Relaxed structures from a DFT study of interstitial H near the interface of pseudomorphic In0.5Ga0.5P on GaAs(001)

They can include metastable forms and reference structures, such as a clean host or a free molecule. Learned potentials proposed many of the starting structures, and made any amorphous part.

A periodic cell (As48Ga76HIn20P48, charge +1), relaxed in r2SCAN:
193
Lattice="11.3359 0 0 0 11.3359 0 0 0 33.8213" pbc="T T T"
Ga 2.839 2.833 0.638
Ga 8.507 2.834 0.637
Ga 2.839 8.501 0.637
Ga 8.508 8.501 0.638
Ga 5.674 -0.001 0.671
Ga 0.005 5.667 0.671
Ga 5.674 5.667 0.671
Ga 0.008 11.333 0.673
As 1.411 1.438 2.066
As 7.077 1.439 2.065
As 4.267 4.229 2.066
As 9.934 4.23 2.065
As 1.41 7.107 2.065
As 7.078 7.107 2.065
As 4.266 9.898 2.065
As 9.935 9.897 2.066
Ga 2.838 0 3.46
Ga 8.505 0 3.459
Ga 0.003 2.833 3.5
Ga 5.671 2.834 3.502
Ga 2.837 5.668 3.459
Ga 8.505 5.668 3.459
Ga 0.003 8.502 3.502
Ga 5.671 8.502 3.501
As 4.248 1.41 4.893
As 9.915 1.41 4.892
As 1.424 4.26 4.892
As 7.092 4.26 4.893
As 4.248 7.078 4.892
As 9.916 7.078 4.893
As 1.424 9.928 4.893
As 7.091 9.928 4.892
Ga 0.001 0.001 6.309
Ga 5.669 0.001 6.309
Ga 2.835 2.835 6.305
Ga 8.503 2.835 6.306
Ga 0.001 5.668 6.309
Ga 5.669 5.669 6.309
Ga 2.835 8.503 6.306
Ga 8.502 8.503 6.305
As 1.416 1.421 7.722
As 7.083 1.42 7.721
As 4.251 4.252 7.721
As 9.919 4.252 7.722
As 1.416 7.088 7.721
As 7.083 7.089 7.722
As 4.251 9.92 7.722
As 9.918 9.919 7.721
Ga 2.832 0.002 9.135
Ga 8.5 0.002 9.134
Ga 5.666 2.836 9.134
Ga 11.335 2.836 9.135
Ga 2.832 5.67 9.134
Ga 8.5 5.67 9.135
Ga 5.666 8.504 9.134
Ga 11.334 8.503 9.134
As 9.916 1.422 10.55
As 4.249 1.422 10.551
As 1.413 4.252 10.551
As 7.081 4.252 10.55
As 4.248 7.09 10.55
As 9.917 7.09 10.551
As 1.412 9.92 10.55
As 7.081 9.92 10.551
Ga 5.664 0.003 11.96
Ga 11.33 0.002 11.958
Ga 2.831 2.838 11.964
Ga 8.498 2.837 11.963
Ga 5.664 5.671 11.959
Ga 11.332 5.671 11.96
Ga 2.83 8.505 11.963
Ga 8.498 8.505 11.964
As 1.415 1.412 13.376
As 7.085 1.413 13.38
As 4.242 4.264 13.381
As 9.909 4.263 13.38
As 1.417 7.081 13.38
As 7.085 7.08 13.379
As 4.24 9.931 13.38
As 9.908 9.931 13.381
Ga 2.824 0.005 14.807
Ga 8.493 0.003 14.813
Ga 5.664 2.839 14.768
Ga 11.33 2.836 14.765
Ga 2.829 5.675 14.812
Ga 8.495 5.672 14.811
Ga 5.662 8.504 14.766
Ga 11.329 8.505 14.768
As 4.25 1.447 16.201
As 9.924 1.444 16.206
As 1.398 4.232 16.203
As 7.067 4.235 16.209
As 4.259 7.113 16.21
As 9.922 7.112 16.207
As 1.398 9.901 16.207
As 7.061 9.899 16.209
Ga 5.644 0.001 17.591
Ga 11.325 0.002 17.597
Ga 2.832 2.847 17.63
Ga 8.499 2.841 17.631
Ga 5.663 5.674 17.605
Ga 11.325 5.667 17.594
Ga 2.83 8.511 17.633
Ga 8.489 8.502 17.634
P 1.466 1.339 18.923
P 7.113 1.342 18.91
P 4.189 4.345 18.938
P 9.859 4.341 18.939
P 1.476 6.992 18.92
P 7.134 7.004 18.941
P 4.182 10.012 18.944
P 9.852 10.007 18.933
Ga 8.449 0 20.324
In 5.662 2.842 20.34
In 0.025 2.854 20.332
In 5.66 8.508 20.346
In 11.324 8.47 20.31
Ga 2.822 0.029 20.359
Ga 2.835 5.68 20.371
Ga 8.496 5.671 20.369
P 9.72 1.491 21.718
P 4.124 1.435 21.783
P 1.554 4.249 21.788
P 7.203 4.246 21.778
P 4.107 7.121 21.787
P 9.783 7.1 21.785
P 1.544 9.892 21.764
P 7.21 9.906 21.784
In 10.964 11.043 22.887
In 5.665 -0.001 23.195
Ga 2.925 2.916 23.192
Ga 8.463 2.852 23.232
In 5.671 5.695 23.18
In 11.335 5.674 23.192
Ga 2.823 8.499 23.245
Ga 8.463 8.467 23.219
H 1.244 0.591 23.845
P 7.192 1.417 24.631
P 4.176 4.288 24.646
P 9.794 4.255 24.614
P 1.533 7.075 24.634
P 7.194 7.074 24.643
P 4.139 9.919 24.636
P 9.749 9.867 24.685
P 1.74 1.55 24.769
Ga 8.468 0.014 26.07
In 5.688 2.847 26.079
In 11.272 2.84 26.079
Ga 2.839 5.67 26.06
Ga 8.512 5.671 26.059
In 0.034 8.492 26.084
In 5.666 8.494 26.074
Ga 2.938 11.314 26.146
P 4.192 1.419 27.527
P 9.795 1.384 27.488
P 1.537 4.238 27.457
P 7.22 4.27 27.485
P 4.135 7.068 27.483
P 9.817 7.073 27.477
P 1.55 9.937 27.491
P 7.201 9.921 27.484
Ga 2.84 2.833 28.894
Ga 8.509 2.837 28.892
In 0.013 5.656 28.927
In 5.676 5.668 28.938
Ga 2.845 8.495 28.894
Ga 8.514 8.497 28.884
In 0.01 11.333 28.948
In 5.702 11.325 28.972
P 1.555 1.444 30.324
P 7.238 1.448 30.336
P 4.126 4.226 30.32
P 9.8 4.224 30.319
P 1.554 7.103 30.316
P 7.224 7.112 30.319
P 4.127 9.887 30.327
P 9.795 9.888 30.321
Ga 2.841 5.667 31.723
Ga 8.51 5.667 31.719
Ga 2.841 11.333 31.724
Ga 8.518 11.334 31.731
In 0.007 2.834 31.773
In 5.672 2.834 31.771
In 0.007 8.495 31.767
In 5.677 8.498 31.773
P 4.195 1.325 33.162
P 9.868 1.326 33.167
P 1.486 4.342 33.163
P 7.153 4.342 33.16
P 4.195 6.993 33.163
P 9.862 6.992 33.161
P 1.483 10.006 33.16
P 7.154 10.009 33.163

A periodic cell (As48Ga76HIn20P48, charge +1), relaxed in r2SCAN:
193
Lattice="11.3359 0 0 0 11.3359 0 0 0 33.8213" pbc="T T T"
Ga 2.829 2.836 0.642
Ga 8.497 2.835 0.641
Ga 2.829 8.503 0.641
Ga 8.497 8.503 0.642
Ga 5.666 0 0.677
Ga 11.332 0.001 0.674
Ga 5.663 5.669 0.674
Ga 11.331 5.669 0.676
As 1.4 1.44 2.069
As 7.069 1.44 2.07
As 4.256 4.231 2.069
As 9.924 4.23 2.07
As 1.4 7.108 2.069
As 7.067 7.108 2.069
As 4.257 9.898 2.07
As 9.925 9.899 2.069
Ga 2.827 0.001 3.462
Ga 8.495 0.001 3.463
Ga 5.661 2.834 3.504
Ga 11.329 2.834 3.505
Ga 2.827 5.669 3.462
Ga 8.495 5.668 3.462
Ga 5.661 8.502 3.505
Ga 11.329 8.502 3.504
As 4.238 1.41 4.896
As 9.906 1.41 4.896
As 1.414 4.26 4.896
As 7.082 4.26 4.896
As 4.238 7.077 4.896
As 9.906 7.078 4.896
As 1.414 9.928 4.896
As 7.082 9.928 4.896
Ga 5.659 0 6.312
Ga 11.326 0 6.312
Ga 2.825 2.834 6.308
Ga 8.492 2.834 6.309
Ga 5.658 5.668 6.312
Ga 11.326 5.668 6.312
Ga 2.824 8.502 6.308
Ga 8.492 8.502 6.309
As 1.405 1.419 7.724
As 7.074 1.419 7.725
As 4.241 4.25 7.725
As 9.909 4.25 7.724
As 1.406 7.087 7.725
As 7.074 7.087 7.724
As 4.241 9.918 7.724
As 9.909 9.918 7.725
Ga 2.821 -0.001 9.136
Ga 8.49 -0.001 9.138
Ga 5.656 2.833 9.137
Ga 11.324 2.833 9.136
Ga 2.822 5.668 9.138
Ga 8.49 5.667 9.137
Ga 5.656 8.501 9.136
Ga 11.324 8.501 9.137
As 4.237 1.418 10.552
As 9.907 1.419 10.554
As 1.403 4.249 10.553
As 7.072 4.249 10.553
As 4.239 7.087 10.554
As 9.907 7.086 10.553
As 1.403 9.917 10.554
As 7.071 9.916 10.553
Ga 11.322 -0.001 11.963
Ga 2.82 2.833 11.965
Ga 8.488 2.834 11.966
Ga 5.655 5.667 11.963
Ga 11.321 5.667 11.961
Ga 2.82 8.501 11.966
Ga 8.488 8.5 11.965
Ga 5.651 11.334 11.959
As 1.408 1.408 13.383
As 7.069 1.409 13.377
As 4.231 4.259 13.382
As 9.899 4.26 13.383
As 1.406 7.076 13.381
As 7.077 7.075 13.384
As 4.232 9.924 13.383
As 9.897 9.926 13.381
Ga 5.653 2.835 14.769
Ga 11.322 2.833 14.769
Ga 2.817 5.668 14.812
Ga 8.488 5.667 14.817
Ga 5.653 8.497 14.772
Ga 11.318 8.499 14.768
Ga 2.819 11.333 14.812
Ga 8.476 11.333 14.804
As 4.249 1.439 16.208
As 9.9 1.44 16.194
As 1.388 4.231 16.209
As 7.054 4.229 16.212
As 4.248 7.101 16.212
As 9.915 7.108 16.213
As 1.388 9.893 16.205
As 7.056 9.893 16.212
Ga 2.82 2.835 17.628
Ga 8.488 2.837 17.633
Ga 5.651 5.664 17.611
Ga 11.32 5.669 17.606
Ga 2.815 8.495 17.631
Ga 8.483 8.499 17.64
Ga 5.65 11.334 17.6
Ga 11.294 11.329 17.574
P 1.41 1.344 18.891
P 7.138 1.317 18.936
P 9.841 4.34 18.936
P 1.464 6.995 18.938
P 7.12 7.003 18.944
P 4.172 10.006 18.932
P 9.853 9.996 18.936
P 4.184 4.321 18.951
In 5.713 2.847 20.338
In 11.313 2.845 20.346
In 5.628 8.493 20.347
In 11.327 8.495 20.349
Ga 2.72 11.308 20.285
Ga 8.524 0.016 20.366
Ga 2.822 5.667 20.372
Ga 8.486 5.67 20.371
P 3.905 1.565 21.639
P 7.266 9.849 21.745
P 9.794 1.43 21.792
P 7.215 4.24 21.804
P 1.51 4.261 21.782
P 4.114 7.085 21.789
P 9.793 7.083 21.78
P 1.532 9.903 21.787
H 4.498 0.583 22.472
Ga 8.537 2.855 23.21
In 5.664 5.67 23.209
In 11.331 5.686 23.215
Ga 2.833 8.491 23.2
Ga 8.539 8.459 23.229
In 11.33 11.331 23.208
Ga 2.747 2.899 23.262
In 6.047 11.027 23.546
P 1.523 1.413 24.644
P 4.125 4.257 24.636
P 9.809 4.258 24.646
P 1.538 7.101 24.637
P 7.2 7.083 24.64
P 9.799 9.916 24.641
P 7.272 1.485 24.709
P 4.122 9.898 24.659
Ga 2.836 0.023 26.079
Ga 8.552 0.001 26.114
In 0 2.839 26.085
In 5.639 2.853 26.101
Ga 2.826 5.675 26.061
Ga 8.502 5.668 26.065
In 0.001 8.504 26.08
In 5.67 8.464 26.117
P 4.134 1.406 27.5
P 9.827 1.413 27.515
P 1.534 4.27 27.484
P 7.201 4.268 27.486
P 4.123 7.058 27.502
P 9.802 7.073 27.482
P 1.539 9.935 27.48
P 7.204 9.933 27.487
Ga 2.829 2.843 28.895
Ga 8.498 2.838 28.897
In 11.333 5.671 28.941
Ga 2.83 8.507 28.894
Ga 8.506 8.5 28.891
In 5.672 5.664 28.955
In 0.018 11.331 28.959
In 5.672 11.333 28.951
P 7.215 1.446 30.328
P 1.554 1.45 30.334
P 4.117 4.224 30.33
P 9.786 4.228 30.326
P 1.544 7.115 30.324
P 7.217 7.116 30.327
P 4.118 9.893 30.327
P 9.789 9.892 30.325
Ga 2.835 0.002 31.731
Ga 8.502 0 31.726
Ga 2.83 5.671 31.726
Ga 8.5 5.67 31.727
In 5.665 2.833 31.778
In 11.331 2.837 31.775
In 5.666 8.502 31.776
In 11.333 8.501 31.776
P 4.187 1.327 33.171
P 9.854 1.327 33.166
P 1.474 4.345 33.166
P 7.143 4.344 33.166
P 4.185 6.996 33.166
P 9.853 6.995 33.168
P 1.475 10.011 33.166
P 7.144 10.011 33.165

A periodic cell (As48Ga76HIn20P48, charge +1), relaxed in r2SCAN:
193
Lattice="11.3359 0 0 0 11.3359 0 0 0 33.8213" pbc="T T T"
Ga 2.834 2.852 0.635
Ga 8.502 2.853 0.639
Ga 2.837 8.525 0.642
Ga 8.503 8.518 0.635
Ga 0.002 0.018 0.671
Ga 5.668 0.017 0.669
Ga 5.669 5.686 0.671
Ga 11.334 5.684 0.671
As 1.407 1.455 2.064
As 7.074 1.454 2.063
As 4.263 4.244 2.063
As 9.931 4.245 2.066
As 1.406 7.123 2.063
As 7.075 7.123 2.065
As 4.265 9.916 2.068
As 9.931 9.912 2.063
Ga 2.833 0.015 3.459
Ga 8.501 0.013 3.456
Ga -0.001 2.847 3.499
Ga 5.666 2.847 3.498
Ga 2.832 5.681 3.456
Ga 8.501 5.681 3.458
Ga 5.668 8.515 3.5
Ga 11.334 8.515 3.499
As 4.246 1.421 4.891
As 9.913 1.42 4.889
As 1.421 4.27 4.89
As 7.089 4.27 4.889
As 4.245 7.088 4.889
As 9.913 7.088 4.89
As 1.421 9.938 4.889
As 7.09 9.938 4.89
Ga 5.666 0.009 6.306
Ga 11.333 0.008 6.305
Ga 2.831 2.843 6.302
Ga 8.499 2.842 6.301
Ga 5.665 5.676 6.305
Ga 11.333 5.676 6.305
Ga 2.831 8.51 6.301
Ga 8.499 8.511 6.302
As 1.414 1.425 7.717
As 7.082 1.425 7.718
As 4.249 4.256 7.717
As 9.917 4.256 7.717
As 1.414 7.093 7.717
As 7.082 7.093 7.717
As 4.249 9.924 7.717
As 9.917 9.924 7.717
Ga 2.83 0.004 9.13
Ga 8.498 0.004 9.13
Ga 5.663 2.838 9.129
Ga 11.332 2.838 9.129
Ga 2.829 5.671 9.129
Ga 8.497 5.672 9.13
Ga 5.663 8.506 9.129
Ga 11.331 8.506 9.129
As 4.248 1.421 10.545
As 9.916 1.421 10.545
As 1.412 4.251 10.545
As 7.08 4.252 10.545
As 4.248 7.088 10.544
As 9.915 7.089 10.545
As 1.412 9.919 10.544
As 7.08 9.919 10.545
Ga 5.663 0 11.953
Ga 11.33 -0.001 11.953
Ga 2.828 2.833 11.957
Ga 8.496 2.834 11.956
Ga 5.662 5.668 11.953
Ga 11.33 5.668 11.953
Ga 2.827 8.499 11.955
Ga 8.496 8.502 11.957
As 1.416 1.406 13.373
As 7.085 1.407 13.373
As 4.24 4.257 13.372
As 9.908 4.258 13.371
As 1.416 7.074 13.373
As 7.084 7.075 13.372
As 4.24 9.923 13.368
As 9.908 9.926 13.373
Ga 5.662 2.832 14.759
Ga 11.327 2.829 14.758
Ga 2.825 5.661 14.804
Ga 8.494 5.663 14.802
Ga 5.659 8.499 14.757
Ga 11.327 8.497 14.759
Ga 2.827 11.326 14.799
Ga 8.497 11.334 14.804
As 4.259 1.427 16.19
As 9.923 1.437 16.202
As 1.395 4.219 16.199
As 7.068 4.223 16.2
As 4.256 7.101 16.197
As 9.922 7.101 16.198
As 1.395 9.89 16.198
As 7.065 9.892 16.195
Ga 5.67 0.001 17.589
Ga 2.822 2.809 17.611
Ga 8.495 2.83 17.632
Ga 5.662 5.663 17.587
Ga 11.32 5.655 17.59
Ga 2.821 8.489 17.618
Ga 8.487 8.492 17.619
Ga 11.328 11.331 17.59
P 1.462 1.321 18.929
P 7.137 1.327 18.934
P 4.192 4.302 18.897
P 9.854 4.329 18.934
P 1.46 6.987 18.92
P 7.133 6.991 18.927
P 4.188 9.997 18.908
P 9.84 10.007 18.914
In 5.663 2.831 20.338
In 11.324 2.822 20.34
Ga 2.811 5.6 20.303
In 5.67 8.52 20.313
In 11.288 8.484 20.3
Ga 2.848 11.329 20.334
Ga 8.499 0 20.367
Ga 8.49 5.661 20.363
P 4.15 7.014 21.693
P 1.51 9.909 21.743
P 4.101 1.43 21.768
P 9.791 1.423 21.787
P 1.536 4.225 21.773
P 7.212 4.23 21.778
P 9.771 7.098 21.776
P 7.208 9.899 21.775
Ga 2.529 8.152 22.865
In 5.728 0.081 23.14
Ga 2.823 2.83 23.213
Ga 8.512 2.843 23.215
In 5.674 5.642 23.21
In 11.294 5.633 23.172
Ga 8.493 8.504 23.213
In 11.324 11.335 23.222
H 3.398 9.419 24.148
P 1.531 1.426 24.638
P 7.221 1.45 24.641
P 4.129 4.239 24.623
P 9.79 4.255 24.64
P 1.499 7.06 24.634
P 7.193 7.092 24.621
P 9.78 9.924 24.627
P 4.347 10.192 24.887
Ga 2.852 5.65 26.048
Ga 8.507 0.019 26.059
In 5.682 2.862 26.075
In 11.334 2.85 26.072
Ga 8.505 5.691 26.055
In 5.734 8.472 26.147
In 11.329 8.546 26.063
Ga 2.818 0.141 26.179
P 9.804 1.422 27.48
P 1.53 4.286 27.477
P 7.21 4.293 27.48
P 4.119 7.079 27.474
P 9.812 7.099 27.47
P 1.538 9.958 27.48
P 7.229 9.961 27.509
P 4.158 1.494 27.551
In 11.334 0.023 28.943
Ga 2.832 2.897 28.924
Ga 8.506 2.856 28.883
In 0 5.693 28.934
In 5.67 5.688 28.939
Ga 2.833 8.523 28.887
Ga 8.526 8.525 28.898
In 5.677 0.022 28.959
P 1.548 1.47 30.322
P 7.226 1.471 30.327
P 9.792 4.246 30.316
P 4.125 4.268 30.346
P 1.548 7.134 30.319
P 7.222 7.135 30.315
P 4.121 9.909 30.32
P 9.8 9.914 30.334
Ga 2.834 0.021 31.72
Ga 8.506 0.023 31.727
Ga 2.834 5.703 31.735
Ga 8.503 5.687 31.718
In 5.672 2.855 31.775
In 11.334 2.855 31.771
In 0.007 8.521 31.777
In 5.673 8.52 31.768
P 4.191 1.344 33.16
P 9.86 1.347 33.166
P 1.479 4.363 33.162
P 7.151 4.363 33.163
P 4.193 7.021 33.169
P 9.858 7.011 33.16
P 1.484 10.031 33.164
P 7.148 10.029 33.16

A periodic cell (As48Ga76HIn20P48, charge +1), relaxed in r2SCAN:
193
Lattice="11.3359 0 0 0 11.3359 0 0 0 33.8213" pbc="T T T"
Ga 2.838 2.825 0.64
Ga 8.506 2.825 0.641
Ga 2.839 8.491 0.642
Ga 8.506 8.494 0.64
Ga 0.004 5.66 0.674
Ga 5.672 5.659 0.674
Ga 0.003 11.328 0.674
Ga 5.672 11.327 0.674
As 1.407 1.433 2.068
As 7.075 1.433 2.068
As 4.264 4.223 2.067
As 9.932 4.223 2.068
As 1.407 7.1 2.069
As 7.076 7.101 2.067
As 4.264 9.891 2.068
As 9.932 9.891 2.068
Ga 0.002 2.83 3.502
Ga 5.67 2.83 3.502
Ga 2.836 5.663 3.46
Ga 8.504 5.664 3.46
Ga 0.002 8.498 3.502
Ga 5.671 8.498 3.502
Ga 2.836 11.332 3.46
Ga 8.504 11.332 3.46
As 4.246 1.408 4.893
As 9.914 1.408 4.893
As 1.422 4.258 4.893
As 7.09 4.258 4.893
As 4.246 7.076 4.893
As 9.914 7.076 4.893
As 1.422 9.926 4.893
As 7.09 9.926 4.893
Ga 0 0.001 6.309
Ga 5.669 0.001 6.309
Ga 2.835 2.835 6.304
Ga 8.503 2.835 6.305
Ga 0.001 5.669 6.309
Ga 5.668 5.669 6.309
Ga 2.835 8.502 6.305
Ga 8.502 8.503 6.305
As 1.415 1.423 7.719
As 7.083 1.422 7.721
As 4.25 4.253 7.721
As 9.918 4.253 7.721
As 1.415 7.09 7.721
As 7.083 7.091 7.72
As 4.25 9.921 7.721
As 9.917 9.921 7.72
Ga 2.833 0.007 9.13
Ga 8.501 0.005 9.134
Ga -0.001 2.84 9.133
Ga 5.667 2.84 9.132
Ga 2.833 5.673 9.134
Ga 8.501 5.674 9.132
Ga 5.667 8.508 9.133
Ga 11.334 8.508 9.131
As 4.248 1.427 10.548
As 9.917 1.427 10.549
As 1.413 4.257 10.55
As 7.081 4.258 10.546
As 4.249 7.096 10.549
As 9.916 7.095 10.548
As 1.412 9.928 10.544
As 7.081 9.925 10.55
Ga 5.664 0.011 11.956
Ga 11.334 0.01 11.956
Ga 2.832 2.844 11.962
Ga 8.499 2.845 11.958
Ga 5.667 5.678 11.956
Ga 11.332 5.679 11.956
Ga 2.829 8.517 11.955
Ga 8.499 8.511 11.962
As 1.418 1.42 13.377
As 7.085 1.424 13.373
As 4.243 4.273 13.376
As 9.907 4.273 13.375
As 1.415 7.098 13.37
As 7.086 7.087 13.379
As 4.239 9.94 13.374
As 9.91 9.94 13.377
Ga 2.832 0.015 14.809
Ga 8.496 0.015 14.802
Ga 5.667 2.85 14.764
Ga 11.33 2.849 14.758
Ga 2.832 5.696 14.795
Ga 8.497 5.68 14.813
Ga 5.659 8.515 14.759
Ga 11.328 8.514 14.766
As 4.261 1.458 16.203
As 9.92 1.459 16.197
As 7.066 4.244 16.211
As 1.397 4.265 16.179
As 4.261 7.122 16.207
As 9.923 7.124 16.21
As 1.401 9.908 16.205
As 7.061 9.913 16.192
Ga 5.671 0.017 17.593
Ga 11.326 0.018 17.579
Ga 8.496 2.849 17.635
Ga 2.834 2.89 17.594
Ga 5.664 5.687 17.607
Ga 11.33 5.678 17.596
Ga 2.832 8.517 17.631
Ga 8.477 8.519 17.621
P 7.138 1.343 18.934
P 1.455 1.41 18.866
P 4.195 4.352 18.939
P 9.854 4.355 18.934
P 1.484 6.998 18.935
P 7.127 7.021 18.946
P 4.195 10.022 18.928
P 9.839 10.025 18.909
Ga 2.86 0.133 20.25
In 5.668 2.843 20.346
In 11.321 2.851 20.342
In 11.267 8.458 20.275
Ga 8.495 0.012 20.366
Ga 2.812 5.646 20.381
Ga 8.495 5.682 20.37
In 5.67 8.538 20.361
P 1.348 10.161 21.523
P 4.125 1.435 21.782
P 9.764 1.46 21.777
P 1.549 4.216 21.793
P 7.221 4.237 21.777
P 4.142 7.074 21.791
P 9.792 7.094 21.796
P 7.236 9.903 21.789
H 2.27 9.425 22.316
In 11.274 0.072 23.242
Ga 2.843 2.824 23.23
Ga 8.486 2.837 23.225
In 5.702 5.63 23.219
In 11.325 5.629 23.184
Ga 8.508 8.495 23.229
In 5.679 11.325 23.175
Ga 3.135 8.137 23.596
P 1.554 1.403 24.645
P 7.198 1.399 24.631
P 4.143 4.231 24.646
P 9.803 4.232 24.64
P 7.217 7.075 24.64
P 9.811 9.902 24.639
P 1.495 6.984 24.727
P 4.172 9.912 24.674
In 0.005 2.816 26.077
In 5.678 2.812 26.08
Ga 2.852 5.588 26.129
Ga 8.511 5.651 26.064
In 5.717 8.473 26.124
In 11.33 8.51 26.109
Ga 2.821 11.318 26.094
Ga 8.506 11.326 26.057
P 4.142 1.385 27.487
P 9.805 1.389 27.479
P 1.528 4.217 27.519
P 7.208 4.249 27.481
P 4.144 7.049 27.494
P 9.805 7.054 27.489
P 1.539 9.915 27.505
P 7.225 9.93 27.501
Ga 2.842 2.8 28.909
Ga 8.507 2.821 28.885
Ga 2.845 8.48 28.901
Ga 8.514 8.485 28.9
In 11.332 11.328 28.949
In 5.681 5.645 28.951
In 0.002 5.655 28.952
In 5.673 11.323 28.95
P 1.55 1.421 30.336
P 7.223 1.434 30.324
P 4.126 4.205 30.328
P 9.789 4.208 30.326
P 1.553 7.096 30.329
P 7.222 7.098 30.328
P 4.127 9.876 30.328
P 9.794 9.878 30.331
Ga 2.84 5.652 31.727
Ga 8.507 5.655 31.728
Ga 2.839 11.318 31.732
Ga 8.506 11.326 31.727
In 0.003 2.823 31.776
In 5.676 2.821 31.777
In 0.007 8.49 31.777
In 5.675 8.488 31.777
P 4.193 1.315 33.166
P 9.86 1.316 33.166
P 1.482 4.331 33.166
P 7.15 4.332 33.167
P 4.193 6.983 33.166
P 9.861 6.984 33.166
P 1.483 9.997 33.17
P 7.15 10.001 33.166

A periodic cell (As48Ga76HIn20P48, net moment 1 μB), relaxed in r2SCAN:
193
Lattice="11.3359 0 0 0 11.3359 0 0 0 33.8213" pbc="T T T"
Ga 2.829 2.841 0.642
Ga 8.499 2.839 0.634
Ga 2.831 8.507 0.634
Ga 8.498 8.507 0.638
Ga 5.664 0.005 0.671
Ga 11.332 0.005 0.67
Ga 5.665 5.673 0.669
Ga 11.333 5.673 0.671
As 1.402 1.442 2.07
As 7.072 1.443 2.068
As 4.26 4.235 2.07
As 9.928 4.232 2.067
As 1.404 7.111 2.068
As 7.071 7.11 2.069
As 4.26 9.9 2.067
As 9.928 9.901 2.069
Ga 2.831 0.002 3.458
Ga 8.499 0.003 3.458
Ga 5.666 2.837 3.5
Ga 11.333 2.837 3.501
Ga 2.832 5.672 3.459
Ga 8.499 5.67 3.458
Ga 5.665 8.505 3.5
Ga 11.334 8.505 3.5
As 4.245 1.41 4.893
As 9.913 1.41 4.894
As 1.421 4.26 4.894
As 7.089 4.26 4.894
As 4.245 7.078 4.894
As 9.913 7.078 4.893
As 1.421 9.928 4.894
As 7.089 9.928 4.894
Ga 5.667 0 6.309
Ga 11.335 0 6.309
Ga 2.833 2.834 6.305
Ga 8.501 2.834 6.305
Ga 5.667 5.668 6.309
Ga 11.335 5.668 6.309
Ga 2.833 8.502 6.305
Ga 8.501 8.502 6.305
As 1.416 1.416 7.721
As 7.085 1.417 7.721
As 4.252 4.248 7.721
As 9.92 4.247 7.721
As 1.417 7.085 7.721
As 7.084 7.085 7.721
As 4.252 9.915 7.721
As 9.92 9.916 7.721
Ga 0 2.831 9.135
Ga 5.669 2.831 9.134
Ga 2.835 5.666 9.135
Ga 8.502 5.665 9.135
Ga 0 8.499 9.134
Ga 5.668 8.499 9.135
Ga 2.834 11.331 9.134
Ga 8.502 11.333 9.135
As 4.254 1.412 10.546
As 1.418 4.245 10.548
As 7.086 4.244 10.549
As 9.921 7.082 10.548
As 1.418 9.912 10.55
As 7.085 9.913 10.548
As 9.921 1.415 10.55
As 4.253 7.082 10.55
Ga 2.837 2.826 11.959
Ga 8.504 2.829 11.967
Ga 0.001 5.662 11.959
Ga 5.67 5.662 11.961
Ga 2.835 8.496 11.967
Ga 8.503 8.496 11.962
Ga 0.002 11.33 11.961
Ga 5.669 11.33 11.96
As 1.427 1.404 13.373
As 7.092 1.401 13.378
As 4.249 4.245 13.372
As 9.918 4.254 13.378
As 1.423 7.067 13.378
As 7.095 7.069 13.375
As 4.249 9.922 13.377
As 9.916 9.919 13.375
Ga 0.007 2.827 14.767
Ga 5.672 2.827 14.771
Ga 2.834 5.648 14.806
Ga 8.507 5.663 14.814
Ga 5.672 8.493 14.766
Ga 11.335 8.493 14.769
Ga 2.836 11.331 14.812
Ga 8.505 11.327 14.811
As 4.265 1.433 16.206
As 9.939 1.43 16.196
As 1.405 4.219 16.21
As 7.082 4.219 16.202
As 4.269 7.082 16.185
As 9.933 7.1 16.21
As 1.404 9.891 16.196
As 7.08 9.884 16.202
Ga 2.835 2.824 17.642
Ga 8.519 2.827 17.629
Ga -0.001 5.658 17.613
Ga 5.678 5.661 17.598
Ga 2.831 8.469 17.6
Ga 8.505 8.495 17.645
Ga 5.676 11.325 17.595
Ga 11.333 11.325 17.601
P 1.469 1.317 18.93
P 7.162 1.322 18.915
P 4.196 4.34 18.923
P 9.865 4.324 18.942
P 1.47 7.006 18.922
P 7.145 6.989 18.935
P 4.207 9.942 18.879
P 9.866 9.998 18.938
In 5.715 2.867 20.297
Ga 2.809 11.226 20.277
In 0.001 2.821 20.362
Ga 2.842 5.689 20.352
Ga 8.502 5.664 20.381
In 5.674 8.489 20.354
In 11.328 8.489 20.358
Ga 8.51 11.334 20.377
P 4.279 1.213 21.568
P 1.543 4.273 21.737
P 9.779 1.438 21.792
P 7.205 4.241 21.793
P 4.112 7.109 21.782
P 9.777 7.099 21.79
P 1.538 9.898 21.781
P 7.232 9.888 21.779
H 3.411 1.981 22.375
In 11.332 0.008 23.193
Ga 8.491 2.843 23.231
In 5.662 5.69 23.194
In 11.333 5.672 23.204
Ga 2.823 8.505 23.229
Ga 8.508 8.501 23.227
In 5.711 11.277 23.236
Ga 2.23 3.44 23.836
P 7.191 1.427 24.639
P 9.784 4.258 24.637
P 1.53 7.098 24.644
P 7.198 7.095 24.636
P 4.129 9.91 24.646
P 9.797 9.932 24.634
P 1.52 1.363 24.688
P 4.174 4.35 24.736
Ga 8.5 0.013 26.06
In 5.663 2.828 26.094
In 11.323 2.844 26.08
Ga 2.85 5.745 26.124
Ga 8.485 5.668 26.052
In 5.673 8.508 26.076
In 11.329 8.515 26.068
Ga 2.837 11.309 26.088
P 4.123 1.405 27.495
P 9.782 1.42 27.497
P 1.533 4.28 27.488
P 7.194 4.27 27.494
P 4.142 7.132 27.541
P 9.794 7.077 27.474
P 1.522 9.925 27.507
P 7.202 9.943 27.483
In 5.667 0.007 28.937
In 11.324 0.014 28.934
Ga 2.822 2.849 28.887
Ga 8.49 2.845 28.895
In 5.666 5.678 28.945
In 11.329 5.677 28.932
Ga 2.825 8.53 28.924
Ga 8.501 8.508 28.877
P 1.541 1.452 30.326
P 7.208 1.45 30.333
P 4.115 4.231 30.328
P 9.783 4.235 30.328
P 1.539 7.115 30.335
P 7.218 7.122 30.327
P 4.119 9.917 30.345
P 9.783 9.899 30.323
Ga 2.828 0.018 31.729
Ga 8.497 0.005 31.72
Ga 2.828 5.672 31.723
Ga 8.5 5.677 31.722
In 5.661 2.842 31.77
In 11.331 2.843 31.766
In 5.666 8.508 31.768
In 11.329 8.51 31.768
P 4.184 1.338 33.174
P 9.854 1.332 33.164
P 1.474 4.346 33.169
P 7.144 4.348 33.166
P 4.186 7 33.165
P 9.854 7.002 33.169
P 1.474 10.017 33.166
P 7.144 10.015 33.168
